First-principles data

Formula	Space group	Case	Theory	Remark	Result
gas-phase dissociative ionization e⁻ + ZrF4(NMe3) → ZrF3(NMe3) + F⁺ + 2 e⁻	-	-	B2GP-PLYP-D3(BJ)//ωB97X-D3(BJ)	not checked against measurements	0 K thermochemical limit for the reaction 24.17 eV
reaction Ni(CH3CH(CH3)NCHCHNC(CH3)CH3)(iPr-dad)* → Ni(iPr-dad)* + CH3CH(CH3)NCHCHNC(CH3)CH3* on Ni/Si-terminated NiSi(111)	-	iPr-dad: 1,4-diisopropyl-1,4-diazabutadiene	rev-vdW-DF2	this method puts whole depositions too far uphill; the surface itself rearranges	reaction energy at infinite separation of the adsorbed species -1.55 eV
H₃O⁺-promoted hydrolysis of the Si–N bond of the Si3N4 model cluster Si(NH₂)₂F-N(SiH₃)₂ in water	-	plus 3 explicit H2O, etchant conc. 1 M, proceeding associatively	ωB97M-V/C-PCM//B3LYP-D4	this method missed its lab check; in ωB97M-V/SMD it lies below a neighboring minimum, so is no barrier from that side	G_rel of the 3rd TS (2 H transfers, T = 25 °C, separated reactants as reference) 5.6 kJ mol⁻¹
180° domain wall on the (21-30) plane in wurtzite CdS	-	kinked IDB*, kink spacing 2½ cells, migrating by kink motion	HSE06 on r2SCAN+rVV10 geometries	not checked against measurements	DW energy 107.2 mJ/m²; Peierls energy barrier for one-step translation of the whole domain wall 62.5 mJ/m²
the reaction Mo(NH)Br* → Mo(HBr)N* on Mo/N-terminated β-Mo2N(001)	-	-	r2SCAN+rVV10//rev-vdW-DF2	the same calculation in rev-vdW-DF2 missed its lab check; a lower path, on which other bonds change too, may exist; only an estimate, as no saddle converged	ETS − EIS, with the adsorbed reactant as initial state 2.92 eV
dissociation of an isolated TiClBr₃ molecule into TiClBr₂ and Br⁻ upon capture of a free electron	-	-	PBE0-D3(BJ)//ωB97X-D3(BJ)	not checked against measurements	0 K thermochemical limit for the reaction -0.11 eV
amorphous SiO₂ with 4.1 OH/nm²	-	reaction [C5H15N2Si]* + Ru(tmm)(CO)3 → [C5H15N2Si]Ru(tmm)(CO)2* + CO (Ru(tmm)(CO)3 = tricarbonyl(trimethylenemethane)ruthenium) at a full inhibitor layer of tris(dimethylamino)(methyl)silane (bound by SiMe(NMe2)3 + H* → SiC5H15N2* + C2H7N; 1.4 per nm²), less one molecule per cell,, simulation cell cross-section 1.45 nm²	rev-vdW-DF2//r2SCAN+rVV10	not checked against measurements; an unconfirmed saddle; one patch of a glass that a learned potential made; the slab has a lower form	apparent activation energy relative to the separated reactants 1.86 eV; Ea from the adsorbed state 2.56 eV
a free-standing (010) film of 5 cation layers cut from θ (C2/m) Al2O3	-	indexed on a 11.8 × 2.9 × 5.6 Å cell, bare	LDA on r2SCAN+rVV10 geometries	not checked against measurements; it may have no barrier to the lower form; only metastable	γ_surf (mean of both faces) 2.38 J m-2; energy relative to the bulk α (corundum, R-3c) phase 1078.8 meV per cation; vacuum-level difference ΔE_vac between the two sides (absolute value) 0.88 eV
a-SiCN:H with 39 at.% H (modeled as Si₃₆N₂₂C₂₈H₅₄)	-	reaction Si-CH3 + H2S → Si-SH + CH4 of one molecule with one Si-CH3 bond, attack at the Si of one SiN2C2 unit, 1.86 Å bond taken as typical, leaving C attached to 3 H and 1 Si at 110°, 111° and 112° to this bond	r2SCAN+rVV10	the glass is a bond-switching model	calculated zone-center band gap of the bare supercell before adding the molecule 3.81 eV; calculated cell bandgap at the Γ point with the molecule adjacent, prior to reaction 3.83 eV; calculated transition-state band gap at Γ 3.70 eV; calculated Γ-point band gap of the product supercell 3.91 eV
zinc-blende InP	-	Se atom occupying a P lattice site (Se_P), net charge +1 per defect, number density 1 x 10^20/cm^3, scattering by free charge carriers excluded	PBEsol (partly with r2SCAN force constants) + T-matrix and Boltzmann transport	the same calculation in r2SCAN missed its lab check on dopants that give free carriers; the defect's scattering is probably a little low	average phonon-defect scattering rate at 0.5 THz due to force-constant changes only 0.0067 ns⁻¹; average phonon-defect scattering rate at 1 THz due to force-constant changes only 0.26 ns⁻¹; average phonon-defect scattering rate at 1.5 THz due to force-constant changes only 6.7 ns⁻¹; average phonon-defect scattering rate at 2 THz due to force-constant changes only 16 ns⁻¹; average phonon-defect scattering rate at 3 THz due to force-constant changes only 2.3 ns⁻¹
free pair of neutral palladium and tellurium atoms	-	lowest electronic state found, positive when Te carries the partial positive charge	scalar-relativistic r2SCAN	-	electric dipole moment at an internuclear distance of 1.4 Å -0.17 D; electric dipole moment at an internuclear distance of 1.5 Å -0.67 D; electric dipole moment at an internuclear distance of 1.6 Å -0.98 D; electric dipole moment at an internuclear distance of 1.8 Å -1.31 D; electric dipole moment at an internuclear distance of 2 Å -1.47 D; electric dipole moment at an internuclear distance of 2.2 Å -1.57 D
CoI adsorbed on Co(0001)	-	-	rev-vdW-DF2	-	shortest Co_ads–Co_surf distance 2.23 Å; shortest I–Co bond length between adsorbate and surface 2.70 Å; Co–I bond length in the adsorbate 2.71 Å
NH₃(a) + O(a) → NH₂(a) + OH(a) on Al₃Ti(110) (Al-terminated)	-	-	RPBE//rev-vdW-DF2	the barrier may be too low, as DFT didn't follow the whole path	energy barrier measured from the isolated adsorbed reactants 0.99 eV
amorphous Si₃N₄ with 4.3 NH₂ and 4.3 NH per 100 Å² of surface	-	reaction N-H* + SiH2(NEt2)2 → N-SiH(NEt2)2* + H2 (SiH2(NEt2)2 = bis(diethylamino)silane), simulation cell cross-section 2.33 nm²	r2SCAN+rVV10	one patch of a glass that a learned potential made; the slab has a lower form	H-H separation at the saddle point (bond formed in the reaction) 1.08 Å; dTS(Si–N) of the bond formed in the reaction 1.84 Å; dTS(N–H) of the bond cleaved in the reaction 1.27 Å; dTS(Si–H) of the bond cleaved in the reaction 1.80 Å; lower bound on ν_imag of the transition state 1231 cm^-1
amorphous InGaZnO4 (cooled at 3 K/ps)	-	Ga atom (bonded to 4 O; 3.81 Å from the defect) at an O vacancy (charge 0; the missing O was bonded to 2 In and 1 Ga; nearest metals Ga at 1.5 Å, In at 1.8 Å, In at 2.4 Å, Zn at 3.2 Å and Zn at 3.2 Å)	LAK on r2SCAN geometries	such values missed their lab check; a learned potential made the glass	⁷¹Ga C_Q 22.8 MHz
A-La₂O₃	-	Y atom occupying a La lattice site (Y_La), total magnetic moment 0 μB for q = 0 and 1 μB for q = -1	r2SCAN + one-dimensional multiphonon theory with HSE06 coupling	one charge would lose its carrier to a band; from an extrapolated curve; such values missed their lab check badly, and real capture can be far faster	direct nonradiative multiphonon electron capture cross section at T = 300 K, initial charge state 0 2.5e-18 cm²
bixbyite In₂O₃	-	O self-interstitial paired with interstitial H (Oᵢ–Hᵢ), charge -1, C3 symmetry, local vibrational mode: the 5th highest of 5, in a phonon gap	DFT (r2SCAN)	its lab check passed, but had no case like this; may lie within the host's longitudinal optical band	harmonic wavenumber 270 cm^-1; ω_harm (¹⁶O→¹⁸O at defect O) 268 cm^-1
N₂_ad → 2 N_ad on Mo(110) with a preadsorbed O layer of 10.7 atoms nm⁻²	-	cell cross-section 1.12 nm^2	optB88-vdW//rev-vdW-DF2	the same calculation in rev-vdW-DF2 missed its lab check on clean surfaces' barriers; the layer has a lower arrangement that the search missed; the barrier may be far too high, as the path may not begin at the reactant's lowest pose; the layer rearranges into a higher form than its reference, and a lower one may exist	ETS − EIS, with the adsorbed reactant as initial state 1.31 eV; transition-state energy referenced to the vapour-phase reactant 0.64 eV; change in transition-state energy from the clean surface, with both energies relative to the gas 1.58 eV
tetragonal ZrCo₂Si₂	I4/mmm	(110) surface orientation, in-plane transport direction orthogonal to [1-10], no grain boundaries, purely diffuse surface scattering	r2SCAN + a Boltzmann size-effect model	not checked against measurements; its bulk resistivity comes from a calculation that missed its lab check	thin-film resistivity at 295 K and 5 nm thickness 14.0 μΩ cm; thin-film resistivity at 295 K and 10 nm thickness 10.9 μΩ cm; thin-film resistivity at 295 K and 20 nm thickness 9.20 μΩ cm
Ir adatom on free-standing single-layer hexagonal BN with a four-atom vacancy (one N plus its three nearest neighbours) and 6 O-substituted rim atoms	-	where the adatom comes to rest	r2SCAN+rVV10	this method missed its lab check	out-of-plane distance from the centre plane of the sheet 1.93 Å
surface vacancy on fcc Al(210)	-	unreconstructed surface	r2SCAN + transition-state theory with r2SCAN vibrations	this method missed its lab check on pure metals' adatoms; this ideal face wouldn't be stable in equilibrium	decimal logarithm of the defect diffusivity in cm²/s for surface migration along [001] at 300 °C -6.8
Ru(0001) (clean surface)	-	reaction TiCl4 → TiCl3* + Cl* at a full inhibitor layer of butanethiol (bound by BuSH → C4H9S* + ½ H2; 5.7 per nm²), less one molecule per cell,, A = 1.57 nm², P = 10 Pa	transition-state theory on optB88-vdW//r2SCAN+rVV10	not checked against measurements; each molecule is taken to wait as the bound ion; from a constrained structure, not a true saddle; the adsorbed precursor is ionized, so this holds only at about one per cell; the inhibitors move aside, over an unknown barrier; the top may be a constrained point on the way into the layer; with estimated vibrations	log10 k_fwd (k_fwd in s⁻¹, adsorbed reactant) at 250 °C 3.7
gas-phase dissociation Ti(OiPr)4 → Ti(OiPr)3 + OiPr	-	-	PBE0-D3(BJ)//ωB97X-D3(BJ)	not checked against measurements	bond dissociation energy (BDE) at 0 K 4.00 eV
Rh2Si	Pnma	averaged over orientations, single crystal with fully diffuse surfaces	PBEsol + a Boltzmann size-effect model	not checked against measurements; its bulk resistivity comes from a calculation that missed its lab check	electrical resistivity at T = 295 K for a square cross-section interconnect line with 5 nm width 72.9 μΩ cm; electrical resistivity at T = 295 K for a square cross-section interconnect line with 10 nm width 59.0 μΩ cm; electrical resistivity at T = 295 K for a square cross-section interconnect line with 20 nm width 52.2 μΩ cm; electrical resistivity at T = 295 K for a square cross-section interconnect line with 50 nm width 48.3 μΩ cm
dissociation of adsorbed SiF₂ into adsorbed SiF and an adsorbed F atom on Si-terminated IrSi(011) (axes b < a < c)	-	-	harmonic transition-state theory on r2SCAN+rVV10//rev-vdW-DF2	the same calculation in rev-vdW-DF2 missed its lab check on barriers	lg(k_fwd/s⁻¹) at 200 °C 6.7; lg(k_fwd/s⁻¹) at 300 °C 7.8; lg(k_fwd/s⁻¹) at 400 °C 8.5; common logarithm of the rate constant of the back reaction in s⁻¹ per site, at 300 °C and unit coverages 9.3; log10 of the reactive uptake coefficient per gas-surface collision at T = 300 °C 0.0
O-deficient site (V_O) with added N close to the a-SiO₂/a-InGaZnO₄ interface	-	z = 2.2 Å into amorphous InGaZnO₄, with z = 0 at interface 1	hybrid DFT (HSE06)	one site in one model; a metastable level; the glass itself may hold the carrier; includes a wider rearrangement of the stack; this method missed its lab check	+2/+1 CTL referenced to the VBM of amorphous InGaZnO₄ 2.44 eV
deposition reaction Ir(CH₂CHCH₂)₃ + 18 H₂O → Ir + 9 CO₂ + 51/2 H₂ (solid Ir, all other species gaseous)	-	-	ωB97M(2) with measured sublimation enthalpies	the same calculation in ωB97M-V missed its lab check	reaction enthalpy ΔH at T = 298 K 6.48 eV
trimethylindium (TMI) on pristine AlN(10-10)	-	non-dissociative adsorption, θ = 1.08 nm⁻²	r2SCAN+rVV10	not checked against measurements; partly dissociated, with a bond stretched by over 18%; at best metastable, as a reacted form is lower in r2SCAN+rVV10	ΔE_ads (negative means binding) -2.60 eV
Pca2₁ HfO₂ with Ca on 6.25% and Mo on 6.25% of the cation sites	-	fully relaxed, one Hf₂₈Ca₂Mo₂O₆₄ SQS, uniform shift-across (SA) switching path through Pbcm, O passing through the cation planes	DFT (PBEsol)	the same calculation in r2SCAN+rVV10 missed its lab check; real films switch at far lower fields	intrinsic Ec from the steepest slope of the path (forward) 18.6 MV/cm; intrinsic coercive field from the maximum slope of the switching path, backward 17.7 MV/cm
wurtzite-type AlN with indium substituted on 4.17% and lanthanum on 4.17% of the cation sites	-	cell and ions relaxed to zero stress, single Al₄₄In₂La₂N₄₈ SQS cell	hybrid DFT (HSE06)	-	static dielectric constant perpendicular to c at fixed strain 8.63; static dielectric constant along c at fixed strain 10.18
bilayer of α-In2Se3-type Ga2Se3 (fourfold side down) sliding from AbBcA BaAcB to AbBcA CbBaC stacking	-	stacking listed bottom to top, anions in uppercase	rev-vdW-DF2	not checked against measurements; rough, as the gap is nearly or fully closed; sensitive to the choice of valence shells	interlayer binding energy (in AbBcA BaAcB stacking) 16.78 meV/Å²; peak interlayer shear stress (out of AbBcA BaAcB stacking) 291 MPa
amorphous mixed oxide of indium, gallium and zinc in the atomic proportions 2:1:2	-	In atom (neighbours O at 2.08, 2.11, 2.12 and 2.18 Å; H at 2.04 Å; nearest metal Zn at 2.97 Å; 2.04 Å from the defect) at interstitial H (charge 0; as H on metal; nearest metals Zn at 1.7 Å, In at 2.0 Å, Zn at 3.1 Å, In at 3.2 Å and Ga at 3.3 Å)	HSE06 on r2SCAN geometries	a learned potential made the glass; the structure isn't a minimum in HSE06; this method's Ga and In couplings were 30 to 70% too small in two measured radicals; the isotropic part lacks core polarization; this form is never the stable one in HSE06	Fermi contact term for ¹¹⁵In -226 MHz; ¹¹⁵In A-tensor principal value (smallest by absolute value) -186 MHz; middle eigenvalue of the In-115 hyperfine matrix (ordered by magnitude) -241 MHz; A_max(¹¹⁵In) (hyperfine principal value of largest magnitude) -249 MHz